Crystal, Case, Theory, Remark, Quadrupole coupling C_Q of ¹¹⁵In [MHz]
amorphous InGaZnO4 (a-InGaZnO4), "In atom (bonded to 5 O; 3.24 Å from the defect) at interstitial H (charge +1; as a hydroxyl; nearest metals Ga at 2.4 Å, Zn at 2.5 Å, Zn at 2.7 Å, Zn at 2.8 Å and Ga at 3.0 Å)", HSE06 on r2SCAN geometries, "such values missed their lab check, which had only other elements; a learned potential made the glass", 362